DFT results

* rock-salt NaCl (Fm-3m): DFT (PBE) lattice constant a 5.690 Å, density 2.107 g/cm³, mean distance to the nearest neighbour 2.845 Å, mean distance from Cl to its 6 nearest neighbours 2.845 Å; vs experimental value: a = 5.64 Å (fcc, 298 K), density 2.2 g/cm³ (halite)
* Zr₂SiGe (P2₁/m): DFT (PBE) lattice constant a 5.364 Å, lattice constant b 3.858 Å, lattice constant c 7.080 Å, density 6.418 g/cm³, mean distance to the nearest neighbour 2.656 Å, β of the conventional cell 90.24 °
* Ta₃Nb₂C₅ (R3̄m), substitutional Ti on the Nb site, 1 out of 8: DFT (r2SCAN) substitution energy -0.98 eV
* Y₂Bi₂Se₃Te₃ (Cm): PBE+D3(BJ) formation energy -1.01 eV/atom